With r2SCAN+rVV10, we obtain for CoPd2Te6 in C2/m a Co 3d electron count per atom (filled states) of 8.0, a DOS-weighted average of E − E_F over occupied Co 3d states of -1.73 eV, a Pd 4d electron count per atom (filled states) of 9.1, a DOS-weighted average of E − E_F over occupied Pd 4d states of -3.94 eV, a Te 5s electron count per atom (filled states) of 1.9 and a DOS-weighted average of E − E_F over occupied Te 5s states of -11.68 eV.
With r2SCAN, we obtain for YMgZnGa in F4̄3m an Y 4d electron count per atom (filled states) of 2.7, a DOS-weighted average of E − E_F over occupied Y 4d states of -2.66 eV, a Zn 3d electron count per atom (filled states) of 10, a DOS-weighted average of E − E_F over occupied Zn 3d states of -7.83 eV, a Ga 4s electron count per atom (filled states) of 1.4 and a DOS-weighted average of E − E_F over occupied Ga 4s states of -6.81 eV.
Calculations on Sc₃O₂S₂ in C2/m with r2SCAN yield a Sc 3d electron count per atom (filled states) of 1.4, a DOS-weighted average of E − E_F over occupied Sc 3d states of -4.92 eV, an O 2p electron count per atom (filled states) of 5.0, a DOS-weighted average of E − E_F over occupied O 2p states of -6.19 eV, a S 3p electron count per atom (filled states) of 4.8 and a DOS-weighted average of E − E_F over occupied S 3p states of -4.97 eV.
With r2SCAN, we obtain for FeIrCuGa in F4̄3m a Ga 4s electron count per atom (filled states) of 1.2, a DOS-weighted average of E − E_F over occupied Ga 4s states of -7.88 eV, a Ga 4p electron count per atom (filled states) of 2.7 and a DOS-weighted average of E − E_F over occupied Ga 4p states of -4.35 eV.
With r2SCAN, we obtain for HfPd₆Ge in Cmmm a Hf 5d electron count per atom (filled states) of 2.7, a DOS-weighted average of E − E_F over occupied Hf 5d states of -3.56 eV, a Pd 4d electron count per atom (filled states) of 9.3, a DOS-weighted average of E − E_F over occupied Pd 4d states of -3.30 eV, a Ge 4s electron count per atom (filled states) of 1.5 and a DOS-weighted average of E − E_F over occupied Ge 4s states of -9.00 eV.
With r2SCAN+rVV10, we obtain for La₅In₂Se₂ in Cmce an In 5p electron count per atom (filled states) of 2.2, a DOS-weighted average of E − E_F over occupied In 5p states of -1.32 eV, a Se 4p electron count per atom (filled states) of 4.4 and a DOS-weighted average of E − E_F over occupied Se 4p states of -4.25 eV.
Calculations on Zn₂(O₂)F₄ in C2/m with r2SCAN+rVV10 yield a Zn 3d electron count per atom (filled states) of 10, a zinc 3d band centre (filled states only, valence band top at zero) of -4.55 eV, an O 2p electron count per atom (filled states) of 3.7, an oxygen 2p band centre (filled states only, valence band top at zero) of -4.48 eV, a F 2p electron count per atom (filled states) of 5.8 and a fluorine 2p band centre (filled states only, valence band top at zero) of -4.27 eV.
Calculations on Ba₂NiIr₃Sn₄ in P4̄m2 with r2SCAN yield a Sn 5s electron count per atom (filled states) of 1.5, a DOS-weighted average of E − E_F over occupied Sn 5s states of -7.73 eV, a Sn 5p electron count per atom (filled states) of 2.9 and a DOS-weighted average of E − E_F over occupied Sn 5p states of -3.16 eV.
With r2SCAN, we obtain for PbTiO₄ in I4₁md an O 2p electron count per atom (filled states) of 4.9 and an oxygen 2p band centre (filled states only, valence band top at zero) of -2.28 eV.
With r2SCAN+rVV10, we obtain for TlSmP2Se6 in P21 a Tl 6s electron count per atom (filled states) of 2.0, a thallium 6s band centre (filled states only, valence band top at zero) of -4.01 eV, a Tl 6p electron count per atom (filled states) of 1.0, a Sm 5d electron count per atom (filled states) of 1.8, a P 3p electron count per atom (filled states) of 3.0 and a Se 4p electron count per atom (filled states) of 4.4.
With r2SCAN, we obtain for ZnInF₃ in Pm3̄m a F 2p electron count per atom (filled states) of 5.7 and a fluorine 2p band centre (filled states only, valence band top at zero) of -4.57 eV.
Calculations on C12H16Br2CuN4O4 in P21/c with r2SCAN+rVV10 yield a N 2p electron count per atom (filled states) of 3.8, a nitrogen 2p band centre (filled states only, valence band top at zero) of -5.80 eV, a H 1s electron count per atom (filled states) of 0.5, a hydrogen 1s band centre (filled states only, valence band top at zero) of -6.85 eV, a Cu 3d electron count per atom (filled states) of 9.2 and a copper 3d band centre (filled states only, valence band top at zero) of -2.09 eV.